Computed values

Calculations on the conversion of adsorbed AlCl3 and adsorbed CuI into adsorbed AlCl3I and adsorbed Cu on Al-terminated θ-CuAl2(001) with rev-vdW-DF2 (remark: this method puts whole depositions too far uphill; the surface itself rearranges) yield a reaction energy with each species adsorbed separately of 0.39 eV.
Calculations on Ru(CO)3* on Ru(10-11) with RPBE//rev-vdW-DF2 (remark: the same calculation in rev-vdW-DF2 missed its lab check; a ligand is bound by another atom than usual) yield a ΔEf [Ru(s), CH4(g), H2O(g), H2(g) reference] of 4.81 eV.